First-principles data

Calculations on monoclinic Pb2WO5 (20-1) (C2/m) with r²SCAN+rVV10 yield a semilocal ionization energy of 6.70 eV and a CBM depth below vacuum (semi-local functional) of 3.52 eV.
With r²SCAN+rVV10, we obtain for a (11-2)-oriented surface of monoclinic SbO(PO4) (C2/c) a semilocal ionization energy of 8.36 eV and a CBM depth below vacuum (semi-local functional) of 4.62 eV.
Calculations on ilmenite-type magnesium metastannate (11-20) (R-3) with r²SCAN+rVV10 yield a semilocal ionization energy of 8.27 eV and a CBM depth below vacuum (semi-local functional) of 4.73 eV.
Calculations on orthorhombic CuHgInTe3 (010) (C222_1) with r²SCAN+rVV10 yield a semilocal ionization energy of 4.60 eV and a CBM depth below vacuum (semi-local functional) of 4.32 eV.
With r²SCAN+rVV10, we obtain for rhombohedral KHoO2 (0001) (R-3m) (remark: 4f levels left out) a semilocal ionization energy of 1.55 eV and a CBM depth below vacuum (semi-local functional) of -2.94 eV.
With r²SCAN+rVV10, we obtain for the (010) surface of Na3VO4 (Pmn21) (atoms: as cut) a semilocal ionization energy of 5.26 eV and a CBM depth below vacuum (semi-local functional) of 0.79 eV.
With r2SCAN, we obtain for a (10-14)-oriented surface of rhombohedral Mg2NCl (magnesium nitride chloride) (R-3m) a semilocal ionization energy of 4.90 eV and a CBM depth below vacuum (semi-local functional) of 1.77 eV.
Calculations on the (010) surface of MgGaO(BO3) (Pnma) with r²SCAN+rVV10 yield a semilocal ionization energy of 5.94 eV and a CBM depth below vacuum (semi-local functional) of 1.81 eV.